BLYP gives Li2MnSnSe4 (I-4) (+1.5% biaxial strain in the (001) plane) a largest spin moment on one atom of 4.202 μB.

DFT (r2SCAN) predicts that Bi2 Ir1 Li1 O6 (R3) ((11-20) plane strained biaxially by -2.4%) has a volume of 12.3 Å³ per atom.